Li<sub>2</sub>SbAsS<sub>4</sub> (space group Imma, No. 74) by r²SCAN → 3p orbital population per S atom (occupied states) 4.8, sulfur 3p band centre (filled states only, valence band top at zero) -3.00 eV
Ti<sub>3</sub>Ho<sub>2</sub>Si<sub>4</sub> (space group P4<sub>1</sub>2<sub>1</sub>2, No. 92) by r²SCAN → 5d-projected local density of states at the Fermi level per eV per holmium atom 0.60, 3d-projected local density of states at the Fermi level per eV per titanium atom 1.18, 3p-projected local density of states at the Fermi level per eV per silicon atom 0.11
La<sub>2</sub>BaS<sub>4</sub> (space group I-42d, No. 122) by r²SCAN+rVV10 → in-plane (ab) hole effective mass 0.87 mₑ, c-axis hole mass m<sub>h</sub>,c 4.6 mₑ
K2MnZr2S6 (space group C2/m) by r²SCAN+rVV10 → magnitude of C<sub>Q</sub>(Mn) 6.16 MHz, highest Mn NQR frequency 1.81 MHz, zirconium electric field gradient (V<sub>zz</sub>) 0.192 ×10²¹ V/m², electric field gradient asymmetry η at the zirconium nucleus 0.07, magnitude of C<sub>Q</sub>(Zr) 0.818 MHz, highest Zr NQR frequency 0.245 MHz
Po (space group R-3m) by HSE → theoretical energy band gap 0.0 eV; vs observed: band gap = 0 eV (β, simple rhombohedral, metallic, no gap)
Zn<sub>2</sub>Ni<sub>6</sub>Ge (space group P-62m, No. 189) by r²SCAN → intraband plasma frequency 4.74 eV, √⟨v_F²⟩ 3.67 ×10⁵ m/s, ρλ 9.00 ×10⁻¹⁶ Ω m², minimum unscreened plasma frequency 4.51 eV, maximum plasma energy ħω_p 5.17 eV, product of resistivity and electron mean free path along the most favourable axis 6.50 ×10⁻¹⁶ Ω m²
C17H14N4OS (space group P-1) by r²SCAN+rVV10 → cell volume per atom 10 Å3/atom
BaCa2YPt (space group P4/mmm) by r²SCAN → ΔH<sub>f</sub> -0.5 eV per atom
TeBr4 (space group C2/c) by HSE → theoretical direct band gap 2.99 eV, theoretical energy gap including spin-orbit interaction 2.63 eV, theoretical min. direct gap (incl. SOC) 2.79 eV
ZnNiMgSc (space group F-43m, No. 216) by r²SCAN (remark: metallic, and in good metals electrons carry most of the heat) → Wiedemann–Franz estimate of κ<sub>e</sub> at T = 300 K 49 W/(m K), bulk-to-shear modulus ratio 1.98, longitudinal speed of sound 5.47 km/s, shear-wave speed c<sub>s</sub> 3.00 km/s, v<sub>m</sub> 3.35 km/s, characteristic Debye temperature Θ 395 K, amorphous limit of the lattice thermal conductivity 1.0 W/(m K)
Tl5I3Br2 (space group C2/m) by r²SCAN+rVV10 → cell volume per atom 39 Å3/atom
CdK<sub>2</sub>Cl<sub>3</sub>F (space group Immm, No. 71) by r²SCAN+rVV10 → fluorine electric field gradient (V<sub>zz</sub>) 9.55 ×10²¹ V/m², electric field gradient asymmetry η at the fluorine nucleus 0.09